{"formula": "4H(b)-TaSe2", "case": "In-for-Ta substitution (site 1 of 2), 1 in 16", "xc": "r2SCAN+D3(BJ)", "remark": "doubtful: the cells may differ in a second way, such as a distortion that only some of them made, so their differences needn't come from the stated change", "energy of substitution [eV]": 2.00}
{"formula": "ordered Ta0.25Nb0.75W0.75Mo0.25", "sg": "No. 160", "xc": "HSE06", "near-Fermi-level density of states (DOS, window half-width ≈ 0.4 eV) [states/eV per atom]": 0.630}
{"formula": "Ti6SnPb", "sg": "No. 38", "xc": "r2SCAN+rVV10", "near-Fermi-level density of states (DOS, window half-width ≈ 0.4 eV) [states/eV per atom]": 1.055, "mixing enthalpy with respect to Cmcm Ti3Sn and Cmcm Ti3Pb [meV per atom]": 1.530}
{"formula": "TaNi4Ga", "sg": "No. 12", "xc": "HISS", "near-Fermi-level density of states (DOS, window half-width ≈ 0.2 eV) [states/eV per atom]": 0.301}
{"formula": "K4OBr2", "sg": "I4/mmm", "case": "(100) surface, 12.8 Å film", "xc": "SevenNet-0 (machine-learned potential)", "γ_surf [J/m^2]": 0.17}
{"formula": "ordered Cd0.2Zn0.8S0.2Te0.8", "sg": "No. 8", "xc": "HSE06", "calculated energy gap [eV]": 1.15}
{"formula": "W2RuNi(100) slab", "sg": "No. 139", "case": "3.8 Å film", "xc": "PBEsol", "near-Fermi-level density of states (DOS, window half-width ≈ 0.2 eV) [states/eV per atom]": 0.980}
{"formula": "RaWF6", "sg": "R-3m", "case": "(11-20) surface, 3.8 Å film", "xc": "r2SCAN+SOC", "VBM depth below vacuum [eV]": 3.41}
{"formula": "Hg2SiTe4", "sg": "No. 121", "xc": "TM", "remark": "doubtful: it includes the strain energy of another functional's geometry", "heat of formation [eV atom⁻¹]": -0.07}
{"formula": "Cd2HgTe3", "sg": "No. 36", "xc": "PET-OMAD-S (machine-learned potential)", "heat of formation [eV atom⁻¹]": -0.29}
{"formula": "ordered Zr1.5Ti0.5TaGe2", "sg": "No. 38", "xc": "r²SCAN", "atomic volume [Å³/atom]": 17.8}
{"formula": "Tl2WCl4Br2(110) slab", "sg": "No. 12", "case": "11.4 Å film", "xc": "MS0", "WF [eV]": 4.51}
{"formula": "Ru3Co(10-10) slab", "sg": "No. 194", "case": "9.1 Å film", "xc": "mBEEF", "remark": "doubtful: it includes the strain energy of another functional's geometry", "γ_surf [J/m^2]": 2.64}
{"formula": "MgHg2Se3", "sg": "Imm2", "case": "(100) surface, 6.5 Å film", "xc": "PBEsol", "γ_surf [J/m^2]": 0.32}
{"formula": "Sc4Au2CuGa", "sg": "No. 166", "xc": "PBEsol", "remark": "without LO-TO splitting", "highest phonon wavenumber at q = 0 (without LO–TO splitting) [cm-1]": 222}
{"formula": "Ta2AlC(11-20) slab", "sg": "No. 160", "case": "9.2 Å film", "xc": "r²SCAN", "near-Fermi-level density of states (DOS, window half-width ≈ 0.2 eV) [states/eV per atom]": 0.442}
{"formula": "HfTiSe3Te", "sg": "Pm", "xc": "r2SCAN+D3(BJ)", "atomic volume [Å³/atom]": 25.2}
{"formula": "Co3Se4O10Cl2", "sg": "C2/m", "case": "In substituting for Co (site 1 of 2), 1 in 6", "xc": "HISS", "calculated HOMO-LUMO energy gap ΔE_HL [eV]": 1.001, "net spin magnetisation per cell [μ_B]": 14, "maximum atom-resolved spin moment [μ_B]": 2.707}
{"formula": "Y3Ni2Si2(010) slab", "sg": "No. 71", "case": "6.1 Å film", "xc": "optPBE-vdW", "near-Fermi-level density of states (DOS, window half-width ≈ 0.2 eV) [states/eV per atom]": 1.105}
{"formula": "ordered ScHf0.5Zr1.5Al3", "sg": "No. 44", "xc": "PET-OMAD-S (machine-learned potential)", "bulk modulus B [GPa]": 92}
{"formula": "Mg2HfO4", "sg": "No. 141", "case": "neutral O-site vacancy, 28-atom cell, from the pure elements", "xc": "PBEsol", "remark": "doubtful: two programs disagree under PBEsol", "energy of formation [eV]": 6.67}
{"formula": "Ta4MnSi(101) slab", "sg": "No. 124", "case": "5.8 Å film", "xc": "LDA", "calculated energy gap [eV]": 0.00}
{"formula": "Zr5Sb3", "sg": "No. 193", "case": "neutral native Sb interstitial, 48-atom cell", "xc": "AM05", "near-Fermi-level density of states (DOS, window half-width ≈ 0.4 eV) [states/eV per atom]": 0.762}
{"formula": "MoRh4Pt4(100) slab", "sg": "No. 139", "case": "8.2 Å film", "xc": "r²SCAN", "γ_surf [J/m^2]": 2.54}
{"formula": "VWPd4(101) slab", "sg": "No. 123", "case": "10.6 Å film", "xc": "PBEsol", "near-Fermi-level density of states (DOS, window half-width ≈ 0.2 eV) [states/eV per atom]": 0.945, "electron spin polarization in an energy window around E_F [%]": 2.27, "maximum atom-resolved spin moment [μ_B]": 0.588}
{"formula": "Ti2NbSn", "sg": "Cmcm", "case": "(001) surface, 4.7 Å film", "xc": "PBEsol", "remark": "doubtful: the cells may differ in a second way, such as a distortion that only some of them made, so their differences needn't come from the stated change", "γ_surf [J/m^2]": 1.79}
{"formula": "ordered Hf0.5Zr0.5GeAs", "sg": "No. 99", "xc": "r²SCAN", "unit-cell edge length a [angstrom]": 3.671, "unit cell dimension c [angstrom]": 8.321}
{"formula": "cubic Laves phase CeNi2", "xc": "TM", "near-Fermi-level density of states (DOS, window half-width ≈ 0.4 eV) [states/eV per atom]": 2.185}
{"formula": "KAg2AlF6", "sg": "No. 148", "case": "Hg-for-Al substitution, 1 in 4", "xc": "PBEsol", "energy of substitution [eV]": 9.13}
{"formula": "MgBiO3(11-20) slab", "sg": "No. 148", "case": "5.6 Å film", "xc": "LDA", "VBM depth below vacuum [eV]": 6.79}
{"formula": "Co4Ni2Cu", "sg": "No. 156", "case": "Ru-for-Co substitution (site 6 of 8), 4.17% Ru", "xc": "PBEsol", "unit-cell edge length a [angstrom]": 2.467, "unit cell dimension c [angstrom]": 28.11, "average of the 12 shortest interatomic distances from the doping site [angstrom]": 2.472, "lattice volume change on a per-atom basis [%]": 0.753}
{"formula": "Sc2AgZn", "sg": "P4/mmm", "case": "Ti substituting for Sc, 1 in 16", "xc": "PBEsol", "near-Fermi-level density of states (DOS, window half-width ≈ 0.4 eV) [states/eV per atom]": 0.895, "electron spin polarization in an energy window around E_F [%]": 3.02, "net spin magnetisation per cell [μ_B]": 1.209, "maximum atom-resolved spin moment [μ_B]": 0.832}